* (010) orthorhombic CrB surface: r2SCAN work function 4.10 eV; vs experiment: CrB (Cmcm): work function = 3 eV (thermionic emission)
* (010) La2Ru surface in Pnnm: PBE work function 2.40 eV